First-principles data

We ran r²SCAN+rVV10 on the etch reaction ZrF4(s) + 3 HI(g) → ZrFI3(g) + 3 HF(g) of periodic bulk crystal of ZrF₄ (space group C2/c) and found that its ΔE_rxn per atom removed (overall reaction) is 3.48 eV.

When gaseous MoO(NEtMe)4 is calculated with PBE0-D3(BJ), the Mo-L bond length (L bound through O) is 1.683 angstrom, the shortest Mo–N bond distance between the central atom and a ligand is 1.965 angstrom, the largest Mo-N separation between central Mo and a ligand N is 2.019 angstrom, the intrinsic atomic orbital charge on the central Mo is 1.56 e and the net Bader charge on the Mo center is 2.49 e.

When (0001)-oriented wurtzite AlN between shorted (111)-oriented iridium electrodes (8 cation planes thick, fcc Ir strained to fit the film, abrupt single-domain model, planes counted from the interface that the polarization points away from) is calculated with r²SCAN+rVV10 (remark: not checked against measurements), the layer-averaged cation Bader charge (cation layer 1) is 2.40 e, the layer-averaged cation Bader charge (cation layer 2) is 2.40 e, the layer-averaged cation Bader charge (cation layer 3) is 2.40 e, the layer-averaged cation Bader charge (cation layer 4) is 2.40 e, the layer-averaged cation Bader charge (cation layer 5) is 2.40 e and the layer-averaged cation Bader charge (cation layer 6) is 2.40 e.

We ran HSE06 on r²SCAN geometries on an O atom (bonded to 3 In and 1 Zn; 3.40 Å from the defect) at an O vacancy (charge 0; the missing O was bonded to 3 In and 1 Ga; nearest metals In at 1.7 Å, Ga at 1.8 Å, In at 2.4 Å, In at 2.6 Å and Zn at 3.3 Å) in low-density amorphous InGaZnO₄ (5.53 g/cm³) (remark: such values missed their lab check; a learned potential made the glass) and found that its ¹⁷O NMR quadrupolar coupling parameter C_Q is -1.54 MHz.

When gaseous ZrCpF (name: (cyclopentadienyl)fluorozirconium) is calculated with ωB97M-V//ωB97X-D3(BJ) (remark: the singlet is spin-contaminated, so the true gap is probably about twice this), the singlet–triplet electronic energy gap (E_S − E_T) is 0.11 eV.

When polar orthorhombic HfO₂ with Zr substituting for 75% of the cations (stress-free, one quasi-random Zr24Hf8O64 cell, uniform polarization reversal with the polar and spacer layers swapping roles) is calculated with r²SCAN+rVV10 (remark: not checked against measurements), the reaction energy of polarization switching, E_final − E_initial, without dopant rearrangement is 0.1 meV per formula unit and the P_s along c (ΔP/2) is 53.7 μC/cm2.

When CHCN adsorbed on Mo(110) is calculated with r²SCAN+rVV10//rev-vdW-DF2 (remark: the same calculation in rev-vdW-DF2 missed its lab check), the formation energy relative to CH₄(g), NH₃(g) and H₂(g) is 1.79 eV.

We ran PBE0-D3(BJ)/SMD//B3LYP-D4 on the aqueous cleavage of the Si-O bond of SiH2(SiH3)-OH (a cluster model of silicon) by HF with H3O⁺ (3 further explicit waters, etchant at 1 mol/L, its parts already together, associative path) (remark: this method missed its lab check; the change with temperature is unreliable) and found that its log10 of the pseudo-first-order Eyring rate constant per bond in s⁻¹ at 80 °C and 1 mol/L preassociated etchant is 4.5.

When the etch step (*Si)3SiH + F(g) → (*Si)3Si• + HF(g) (F• taking H) on H-terminated Si(111) (one H per surface Si atom) (1.15 nm² cell) is calculated with r²SCAN+rVV10 (remark: this method missed its lab check on barriers; a lower path may exist; no saddle was found; semilocal DFT tends to lower or remove radicals' barriers), the kinetic barrier from the starting point of the reaction pathway is 0.00 eV and the effective barrier (largest energy rise from an earlier to a later state along the pathway, including desorption) is 0.18 eV.

When the gas-phase reaction [LaCl3]2 → 2 LaCl3 is calculated with a collision-limit estimate on ωB97M(2)//PBE0-D3(BJ) (remark: not checked against measurements), the log10 of the upper limit to the high-pressure-limit rate constant (s⁻¹) at 200 °C is -3.3, the log10 of the upper limit to the high-pressure-limit rate constant (s⁻¹) at 300 °C is 0.7 and the log10 of the upper limit to the high-pressure-limit rate constant (s⁻¹) at 400 °C is 3.4.

We ran PBEsol on r²SCAN geometries on Ag diffusing by the vacancy mechanism in MoSi₂ (space group I4/mmm) (on Si's site, paired with a vacancy of Si) (remark: not checked against measurements; activation energies built on it missed their lab check) and found that its migration barrier within the (001) plane is 0.64 eV, its upper bound on the migration barrier for three-dimensional diffusion is 1.77 eV and its highest transition-state energy among the impurity hops, referenced to the ground-state impurity–vacancy complex is 0.15 eV.

When polar orthorhombic ZrO₂ with Ti substituting for 12.5% of the cations ((001) film at -2% biaxial strain, one quasi-random Zr28Ti4O64 cell) is calculated with r²SCAN+rVV10, the Z*(Ti), mean is 5.28 e, the Z*(Zr), mean is 5.42 e and the Z*(O), mean is -2.70 e.

We ran transition-state theory on rev-vdW-DF2//r²SCAN+rVV10 (no better than guessing on published processes) on the initial uptake of (1,3-cyclohexadiene)(p-cymene)ruthenium after the inhibitor bis(dimethylamino)dimethylsilane (100 Pa; a layer with a one-molecule gap in each cell wherever it stays) on clean (0001) surface of ruthenium in comparison with amorphous SiO₂ bearing 4.1 OH per square nanometer (precursor at 10 Pa) (remark: this method missed its lab check on sticking probabilities; first steps on ideal surfaces, not a film's selectivity; one patch of a glass that a learned potential made; the limits are for a further step that takes 1 s or no time; the slab has a lower form; this approach missed its lab check on selectivity; uptake on Ru(0001) is rough; uptake on SiO2 is rough) and found that its lower bound on the orders of magnitude by which uptake is faster on Ru(0001) than on SiO₂ at 150 °C is 2.9, its lower bound on the orders of magnitude by which uptake is faster on Ru(0001) than on SiO₂ at 250 °C is 2.5, its upper bound for the uptake rate on Ru(0001) relative to that on SiO₂, as log10, at 150 °C is 15.2 and its upper bound for the uptake rate on Ru(0001) relative to that on SiO₂, as log10, at 250 °C is 15.0.

We ran ωB97X-D3(BJ) on the transition state of the gas-phase reaction Si(CH3)3(NHSi(CH3)3) + B(OH)(OSiH3)2 → Si(CH3)3(OB(OSiH3)2) + Si(CH3)3(NH2) (singlet path; second reactant: a molecular model of boron's hydroxyl; surface modeled: silica) and found that its bond-forming H···N distance is 1.05 angstrom and its Mayer bond order (MBO) of the H–N bond being formed is 0.84.

We ran r²SCAN + Boltzmann transport on SrAg₂Ge₂ (space group I4/mmm) (remark: this method missed its lab check) and found that its ρ_a(373 K), phonon-limited is 20.1 μΩ·cm, its ρ_c(373 K), phonon-limited is 11.6 μΩ·cm and its direction-averaged phonon-limited resistivity at 373 K is 16.2 μΩ·cm.

When interstitial N at the Σ3 (112)[1-10] symmetric tilt grain boundary in CsCl-type RuAl (1.15 solute atoms per nm²) is calculated with PBEsol + Landauer transport (remark: the same calculation in r2SCAN missed its lab check on pure metals' clean boundaries), the solute-induced increase in specific grain boundary resistance is 0.096 fΩ m², the specific resistance (resistance × area) is 0.717 fΩ m², the ⟨R⟩, average electron reflection probability is 49.5 % and the area-normalised Landauer conductance, G/A is 0.6896 ×10¹⁵ S/m².

When the gas-phase reaction GaCl2(NMe2) → GaCl(NMe2) + Cl is calculated with CCSD(T)//PBE0-D3(BJ) (remark: not checked against measurements), the bond-breaking enthalpy at 298 K is 423.9 kJ/mol.

When an isolated pair of neutral Na and Mn atoms (lowest electronic state found, classical scattering by the repulsive part of the potential, by centre-of-mass energy) is calculated with scalar-relativistic CCSD(T) (remark: not checked against measurements; less sure, as one determinant describes the pair poorly), the elastic momentum-transfer cross section Q_m at 100 eV is 2.82 Å², the elastic momentum-transfer cross section Q_m at 300 eV is 1.52 Å², the elastic momentum-transfer cross section Q_m at 1000 eV is 0.698 Å² and the elastic momentum-transfer cross section Q_m at 3000 eV is 0.319 Å².

When the band of the symmetric N-H stretch of weakly hydrogen-bonded NH2 bonded to Al (4 modes per cell) at the reacting site after the step N-H* + MoO2Cl2 → N-MoO2Cl* + HCl on AlN(10-10), with one NH2 on each top Al and one H on each top N (0.9 nm² cell) is calculated with rev-vdW-DF2 (remark: the product may have lower forms), the harmonic band position averaged over modes with intensities as weights is 3327 cm⁻¹.

We ran scalar-relativistic r²SCAN on the isolated neutral H–Ta diatomic system (lowest electronic state found, the interaction energy over the bare nuclei's repulsion) (remark: not checked against measurements; lacks spin-orbit coupling, which matters here) and found that its V(r)/[Z₁Z₂e²/(4πε₀r)] at a separation of 1 Å is 0.00786, its V(r)/[Z₁Z₂e²/(4πε₀r)] at a separation of 1.1 Å is 0.00425, its V(r)/[Z₁Z₂e²/(4πε₀r)] at a separation of 1.2 Å is 0.00149, its V(r)/[Z₁Z₂e²/(4πε₀r)] at a separation of 1.3 Å is -0.000624 and its V(r)/[Z₁Z₂e²/(4πε₀r)] at a separation of 1.4 Å is -0.00220.

We ran r²SCAN+rVV10 on a 4-layer stack of InSe in AbbA BccB CaaC BccB stacking (sites lettered from the bottom, anions in capitals) (remark: not checked against measurements) and found that its computed electronic band gap is 1.17 eV.

When S substituting for Si at the coincidence interface of C54 TiSi2(001) with bcc Ta(110) (one solute atom per 1.18 nm², matched at 6:15 surface cells, rotated by 10.7°, Ta strained by 1.6% and 0.2%, with a the shortest axis and c the longest) is calculated with DFT (PBEsol) (remark: the same calculation in r2SCAN missed its lab check; an idealized interface, with no sites tried inside the Ta; the conductor would break within itself first), the change in ideal work of separation per segregant atom, Rice-Wang thermodynamic model, segregant on the Ta fracture surface (negative if embrittling) is -1.11 eV.

We ran DFT (r2SCAN) on an O atom (bonded to 1 In, 1 Ga and 2 Zn at 1.90 to 2.21 Å) in amorphous indium gallium zinc oxide with an atomic ratio of In:Ga:Zn = 1:2:1 (defect-free, quenched sample 4) (remark: such values missed their lab check; a learned potential made the glass) and found that its ¹⁷O NMR quadrupolar coupling parameter C_Q is 2.69 MHz and its η_Q is 0.61.

We ran HSE06 on r²SCAN geometries on an In atom (bonded to 6 O; 2.82 Å from the defect) at interstitial H (charge -1; as a hydroxyl; nearest metals Zn at 2.3 Å, Zn at 2.4 Å, Zn at 2.8 Å, Zn at 2.8 Å and In at 2.8 Å) in amorphous In-Ga-Zn oxide (In:Ga:Zn = 5:1:6) (remark: such values missed their lab check, which had only other elements; a learned potential made the glass; it may ionize in a larger cell; metals trap two of the electrons, and in HSE06 such forms are almost never as stable as charge +1; includes a lasting rearrangement of the glass) and found that its indium-115 quadrupolar coupling C_Q is 188 MHz.